[r2SCAN+rVV10] TlLaF4 (space group I4_1/amd, #141): volume = 17.9 Å³ per atom
[DFT (r2SCAN)] Zn2P2Se6 (space group R-3, #148): net moment = 0.00 μB per atom
[DFT (r2SCAN)] cubic double perovskite Sr2CoFeO6: volume = 11.1 Å³ per atom
[hybrid DFT (HSE06)] delafossite CuGaO2: energy of formation = -1.43 eV per atom